According to DFT-r2SCAN, triclinic Lu3NbO7 (P-1, No. 2) has a d_NN(Nb–O) of 1.95 angstrom and a d_NN(Lu–O) of 2.14 angstrom. According to DFT-r2SCAN, ErAl3(BO3)4 (R32) has a powder SHG coefficient of 1.20 pm/V, a largest second-harmonic generation d coefficient for all-parallel polarisations of 1.73 pm/V and a Miller's ratio of 0.134 pm/V.